DFT results

crystal	space group	method	thermal expansion at 300 K (a) [ppm/K]	thermal expansion at 300 K (b) [ppm/K]	thermal expansion at 300 K (c) [ppm/K]	observed
alpha-TeO2	P41212	r²SCAN	19.4	19.4	7.4	linear thermal expansion coefficient = 15 10⁻⁶/K (tetragonal, single crystal, along a), linear thermal expansion coefficient = 5.5 10⁻⁶/K (paratellurite, single crystal, along c, 293 K)
LaCrTeO6	P-31c	r2SCAN+U	4.5	4.5	1.7	-
α-PbO2	-	r²SCAN	8.6	6.3	5.2	PbO2 (P42/mnm): linear thermal expansion coefficient = 8.4 10⁻⁶/K (in the basal plane, 300 K), linear thermal expansion coefficient = 9.3 10⁻⁶/K (along c, 300 K)
MgNi3B2	P6422	r²SCAN	9.7	9.7	8.6	-
La3YO6	R-3	r²SCAN	7.8	7.8	6.4	-
Bi2(SO4)3	C2/c	r²SCAN	11.2	2.8	26.0	-
LiNbO3-type ZnSnO3	R3c	r²SCAN	6.6	6.6	8.7	-
Pd2B	Pnnm	r²SCAN	14.2	9.0	5.3	-
Ni2In3	P-3m1	r²SCAN	16.2	16.2	10.7	-
VP4	C2/c	r²SCAN	5.3	6.5	13.2	-
CaRhIn	Pnma	r²SCAN	15.4	13.6	8.8	-
MnTe2O5	Pbcn	r2SCAN+U	0.9	5.2	19.0	-